r2SCAN gives a neutral Se vacancy (site 1 of 2) in KBiSe2 (space group R3m) (28-atom cell) a mean outward shift of the defect site's first shell of neighbours of -0.038 Å and a largest shift of a host atom of 0.220 Å.
r2SCAN+D3(BJ) gives a neutral Mo antisite on the Na site (site 2 of 2) in NaMoO2 (space group P-1) (32-atom cell, from the pure elements) a defect formation energy of 7.0 eV.
r2SCAN predicts that a substitutional Cd impurity at the In site (next to 1 Al, 5 In and 8 Pd) in ordered PdIn0.75Al0.25 (space group P4/mmm) (1 in 12) has a substitution energy of 0.1 eV.
r2SCAN predicts that Pd2Te2SeS (space group P21) (remark: doubtful: it includes the strain energy of another functional's geometry) has an energy of formation of -0.2 eV per atom.
r2SCAN gives a neutral Sn antisite on the Ge site (next to 2 Si and 2 Sn) in ordered Sn0.4Ge0.2Si0.4 (space group P1) (30-atom cell) a mean outward shift of the defect site's first shell of neighbours of 0.132 Å and a largest shift of a host atom of 0.150 Å.
HSE06 predicts that ordered Sr0.5Ca1.5Ge (space group Pmc2_1) has a lattice constant a of 4.910 Å, a lattice constant b of 9.118 Å, a lattice constant c of 7.948 Å, a density of 3.296 g/cm³, a mean distance to the nearest neighbour of 3.078 Å and a mean distance from Ge to its 9 nearest neighbours of 3.267 Å.
MACE-MPA-0 (machine-learned potential) predicts that Cd2HgS2Se (space group Cmc2_1) has a shear modulus (Hill average) of 14.14 GPa, a Young's modulus (Hill average) of 38.46 GPa, a Poisson's ratio (Hill average) of 0.360, a longitudinal speed of sound in a polycrystal of 3.381 km/s, a transverse speed of sound in a polycrystal of 1.581 km/s and an elastic Debye temperature of 174.9 K.
PBEsol gives a substitutional In impurity at the Pb site in MgPbF6 (space group R-3) (1 in 4) a net spin moment of the cell of 1 μB and a largest spin moment on one atom of 0.130 μB.
LDA gives Mg substituting for In (next to 9 In) in CoIn8 (space group P31m) (1 in 24) (remark: doubtful: it includes the strain energy of another functional's geometry) a substitution energy of 0.0 eV.
r2SCAN predicts that Ca4Rh4SnSi2GeN4 (space group Pm) has a density of 5.462 g/cm³, a mean distance to the nearest neighbour of 2.059 Å, a lattice constant a of 7.819 Å, a lattice constant b of 3.905 Å, a lattice constant c of 8.718 Å and a β of the conventional cell of 90.15 °.
N12-SX gives Ag3NbSe3Te (space group R3m) a calculated band gap of 2.1 eV.
LDA predicts that OsBiSe (1 0 0) (space group P2_1/c) (12.0 Å film) (remark: doubtful: it includes the strain energy of another functional's geometry) has a surface energy of 1.2 J/m².